Calculations on a neutral tin-site vacancy (VSn) in tetragonal Zr2Sn (space group No. 139) (27-site supercell, μ_Sn at the Sn-rich limit) with GGA-PBEsol yield a formation energy of 3.0 eV.
Calculations on a neutral Co-on-Ag antisite (next to 2 Co and 6 Sn) in CoAg2CuSn4 (space group P2/m) (32-atom cell, from the pure elements) with PET-OMat-S (machine-learned potential) yield a formation energy of 0.2 eV.
Calculations on neutral phosphorus on the mercury site (PHg) in monoclinic Sr2HgPBi (space group No. 11) (vs. pure elements, 30 atoms/cell) with HSE (remark: doubtful: it includes the strain energy of another functional's geometry) yield a formation energy of 1.0 eV.
With r²SCAN, we obtain for a neutral arsenic-site vacancy (VAs) in tetragonal BaMg2As2 (space group No. 139) (vs. pure elements, 45 atoms/cell) a formation energy of 3.7 eV.
With r²SCAN, we obtain for a neutral antimony-site vacancy (VSb) in monoclinic Na3Mn2SbO6 (space group No. 12) (vs. pure elements, 48 atoms/cell) (remark: doubtful: two programs disagree under PBEsol) a formation energy of 2.3 eV.
Calculations on a neutral yttrium-site vacancy (VY) in trigonal Mg3Y3PtPd2 (space group No. 157) (vs. pure elements, 54 atoms/cell) with MACE-MPA-0 (machine-learned potential) yield a formation energy of 2.5 eV.
With vdW-DF-cx, we obtain for a neutral Se-on-Pb antisite (next to 6 Se) in Pb3Sn2SSe4 (space group I4/mmm) (30-atom cell, from the pure elements) (remark: doubtful: it includes the strain energy of another functional's geometry) a formation energy of 2.2 eV.
With MS2, we obtain for neutral arsenic on the boron site (AsB) (site 3 of 4) in orthorhombic B3P2As (space group No. 25) (vs. pure elements, 24 atoms/cell) (remark: doubtful: it includes the strain energy of another functional's geometry) a formation energy of 4.3 eV.
With GGA-PBEsol, we obtain for a neutral platinum-site vacancy (VPt) in tetragonal MgSc2Pt2 (space group No. 127) (vs. pure elements, 30 atoms/cell) a formation energy of 2.3 eV.
Calculations on a neutral aluminum-site vacancy (VAl) (site 4 of 4) in triclinic InGaAl4Sb6 (space group No. 1) (vs. pure elements, 24 atoms/cell) with HSE (remark: doubtful: it includes the strain energy of another functional's geometry) yield a formation energy of 3.2 eV.
With MS-PBEl, we obtain for neutral scandium on the indium site (ScIn) (site 1 of 2) in rhombohedral ScIn2CrS6 (space group No. 146) (vs. pure elements, 40 atoms/cell) (remark: doubtful: it includes the strain energy of another functional's geometry) a formation energy of -3.6 eV.
With GGA-PBEsol, we obtain for a neutral P vacancy (9-fold site) in MgCr6P4 (space group P-6m2) (33-atom cell, from the pure elements) a formation energy of 3.8 eV.
With r²SCAN, we obtain for a neutral potassium-site vacancy (VK) (4-fold site) in rhombohedral K4BeAs2 (space group No. 166) (vs. pure elements, 49 atoms/cell) a formation energy of 1.9 eV.
With HSE, we obtain for a neutral titanium-site vacancy (VTi) in orthorhombic HfTi2AlN (space group No. 63) (vs. pure elements, 30 atoms/cell) (remark: doubtful: it includes the strain energy of another functional's geometry) a formation energy of 3.6 eV.
Calculations on a neutral La-on-Pt antisite (site 2 of 5) in La2Pt8P (space group Cm) (33-atom cell, from the pure elements) with r²SCAN yield a formation energy of 2.4 eV.
Calculations on a neutral carbon-site vacancy (v_C) (next to 3 Ti and 3 V) in rhombohedral Ti4TaV3C4 (space group No. 160) (vs. pure elements, 24 atoms/cell) with PET-MAD-S 1.6 (machine-learned potential) yield a formation energy of 2.9 eV.
With MACE-MPA-0 (machine-learned potential), we obtain for a neutral Sc vacancy (7-fold site) in CsSc3Cu2Te6 (space group C2/m) (36-atom cell, from the pure elements) a formation energy of 4.0 eV.
Calculations on neutral interstitial zinc (Zn_i) in orthorhombic Cd2Zn3S2Se3 (space group No. 44) (vs. pure elements, 30 atoms/cell) with r²SCAN+D3(BJ)-ATM+SOC (remark: doubtful: it includes the strain energy of another functional's geometry) yield a formation energy of 2.5 eV.
With optB88-vdW, we obtain for a neutral silicon-site vacancy (VSi) in tetragonal PtAl4Si (space group No. 123) (vs. pure elements, 24 atoms/cell) (remark: doubtful: it includes the strain energy of another functional's geometry) a formation energy of 0.5 eV.
Calculations on neutral selenium on the lead site (SePb) in tetragonal Li2PbGeSe4 (space group No. 121) (vs. pure elements, 32 atoms/cell) with GGA-PBEsol yield a formation energy of 1.9 eV.
Calculations on a neutral Cu vacancy (site 3 of 3) in Ni4Cu3Al (space group Pmm2) (32-atom cell, from the pure elements) with r²SCAN yield a formation energy of 1.4 eV.
Calculations on a neutral nickel-site vacancy (VNi) (4-fold site) in tetragonal Ni2HfGe2 (space group No. 129) (vs. pure elements, 40 atoms/cell) with rev-vdW-DF2 (remark: doubtful: it includes the strain energy of another functional's geometry) yield a formation energy of 0.8 eV.
With HSE, we obtain for neutral platinum on the tungsten site (PtW) in tetragonal WPt6Au (space group No. 123) (vs. pure elements, 32 atoms/cell) (remark: doubtful: it includes the strain energy of another functional's geometry) a formation energy of 1.5 eV.
Calculations on a neutral iron-site vacancy (VFe) (next to 4 Fe and 6 Ga) in monoclinic ScFe5Ga7 (space group No. 8) (vs. pure elements, 26 atoms/cell) with r²SCAN yield a formation energy of 1.7 eV.
With HSE, we obtain for a neutral Nb vacancy in Nb3Mo3CoAl (space group R3) (32-atom cell, from the pure elements) (remark: doubtful: it includes the strain energy of another functional's geometry) a formation energy of 3.5 eV.
Calculations on a neutral oxygen-site vacancy (VO) (site 1 of 2) in tetragonal BaSrW2O8 (space group No. 119) (vs. pure elements, 36 atoms/cell) with SCAN+rVV10 (remark: doubtful: it includes the strain energy of another functional's geometry) yield a formation energy of 5.5 eV.
Calculations on a neutral technetium-site vacancy (VTc) in cubic TcSi (space group No. 198) (32-site supercell, μ_Tc at the Tc-rich limit) with HSE (remark: doubtful: it includes the strain energy of another functional's geometry) yield a formation energy of 2.6 eV.
Calculations on a neutral S interstitial in NaAuS2O8 (space group P21/c) (48-atom cell, from the pure elements) with MACE-MPA-0 (machine-learned potential) yield a formation energy of 1.5 eV.
Calculations on a neutral Sn-on-Ta antisite (6-fold site) in Ta4B3Sn (space group P63/mmc) (48-atom cell, from the pure elements) with GGA-PBEsol yield a formation energy of 6.0 eV.
Calculations on a neutral interstitial lithium atom (Li_i) in rhombohedral NbSn2S6 (space group No. 148) (vs. pure elements, 36 atoms/cell) with TM (remark: doubtful: it includes the strain energy of another functional's geometry) yield a formation energy of -2.4 eV.
Calculations on a neutral nickel-site vacancy (VNi) (next to 6 Sn and 3 Y) in trigonal YNiSn (space group No. 157) (vs. pure elements, 27 atoms/cell) with MACE-MPA-0 (machine-learned potential) yield a formation energy of 1.2 eV.
Calculations on a neutral nitrogen-site vacancy (VN) (site 3 of 8) in monoclinic InAl7N8 (space group No. 6) (vs. pure elements, 32 atoms/cell) with r²SCAN yield a formation energy of 4.6 eV.